Calculations on the TaC(100) (Fm-3m)/ZrO2(100) (Pca21) interface with r2SCAN+rVV10 yield a shortest distance across the interface of 2.07 Å and an interface dipole potential of -0.688 eV.

With HSE06 + SOC, we obtain for the junction between In0.3125Ga0.6875N and In0.1875Ga0.8125N (substrate: In0.3125Ga0.6875N(0001)) a conduction band offset Ec(In0.1875Ga0.8125N) − Ec(In0.3125Ga0.6875N) of 0.239 eV, a computed bandgap of In0.3125Ga0.6875N of 1.98 eV and a computed bandgap of In0.1875Ga0.8125N of 2.33 eV.

With r2SCAN+rVV10 with HSE06 band edges, we obtain for a ZrSiS(001) (P4/nmm) contact on GeAsSe(001) (Pnna), lattice match 2 (remark: this method failed a lab check: a barrier's change between two metals on one substrate) a φBn of 1.04 eV and a φBp of 1.24 eV.

Calculations on a GdSb(100) (Fm-3m) contact on BeO(10-10) (P63mc) with r2SCAN+rVV10 with HSE06 band edges (remark: this method failed a lab check: a barrier's change between two metals on one substrate; 4f levels left out) yield a φBn of 4.71 eV and a φBp of 4.89 eV.

With r2SCAN+rVV10, we obtain for the MoTe2(001) (P21/m)/Pd(111) (Fm-3m) interface a W_sep of 1.84 J/m2, a shortest distance across the interface of 2.58 Å and an interfacial contact potential of -0.564 eV.

With r2SCAN+rVV10, we obtain for the NiSb(10-11) (P63/mmc)/Sr(0001) (P63/mmc) interface, lattice match 3 a W_sep of 2.14 J/m2, a shortest distance across the interface of 2.80 Å and an interfacial contact potential of 1.61 eV.

Calculations on the Cr2AlC(0001) (P63/mmc)/InSe(0001) (P-6m2) interface with r2SCAN+rVV10 (remark: this method failed a lab check: work of separation) yield a W_sep of 1.78 J/m2.

With r2SCAN+rVV10, we obtain for the Ag2SiO3(010) (P212121)/SnO2(100) (P42/mnm) interface a W_sep of 1.14 J/m2, a shortest distance across the interface of 1.99 Å and an interface dipole potential of -0.551 eV.